First-principles data

1. Ba3Al2ThO8 (P21), temperature: 600: Boltzmann equation in the hybrid HSE06 HSE06 lattice thermal conductivity κ_lat at 600 K, averaged over x, y and z 1.02 W/(m·K), lowest principal lattice thermal conductivity (LTC) at 600 K from an HSE06 phonon BTE calculation 0.91 W/(m·K), κL,max/κL,min at 600 K (HSE06, BTE) 1.28, average phonon broadening relative to mode frequency at 600 K from the BTE with the HSE06 hybrid functional 7.95 %, relative weight of the Wigner coherence term in κ_lat at 600 K (BTE with the HSE06 hybrid functional) 55.55 %
2. NaAlSi5 (Cmc21): DFT-HSE06 calculated bandgap energy 0.4 eV
3. calcium metavanadate (Cmme): r2SCAN+U formation energy from the elements -2.7 eV atom⁻¹; vs measured: CaV2O6 (C2/m): formation enthalpy = -2329.3 kJ/mol (single crystal, 298 K)
4. (112) MgZnS2 surface (P-4m2): DFT-r2SCAN surface energy per unit area 0.6 J/m^2
5. V2Mo6MnFe (R3m): DFT-r2SCAN rigidity modulus 100 GPa, tensile modulus 257 GPa
6. Hf12Ti8Be2Ga5Sb9 (P-62m): DFT-PBEsol net magnetic moment μ 0.0 μB/atom
7. Pb3AuSbS5 (Cm): DFT-HSE06 calculated bandgap energy 1.0 eV
8. KMn2FeO6 (C2/m), temperature: 300: Boltzmann equation in r2SCAN+U (remark: without scattering by spins) r2SCAN+U BTE lattice thermal conductivity κ_lat at 300 K, averaged over x, y and z 10.78 W/(m·K), smallest eigenvalue of the κ_lat tensor (r2SCAN+U, T = 300 K) 1.73 W/(m·K), maximum-to-minimum directional phonon thermal conductivity ratio at 300 K from r²SCAN+U 8.8
9. RuSn2 (Cmce): DFT-r2SCAN formation energy from the elements 0.0 eV atom⁻¹
10. Pd5AuGe (P4/mmm): DFT-r2SCAN net magnetic moment μ 0.0 μB/atom
11. TaNb2O6 (P42/mnm), (110) surface: DFT-r2SCAN work function 4.2 eV
12. CsSr2I5 (Cmcm): DFT-HSE06 average volume per atom 51 Å³ per atom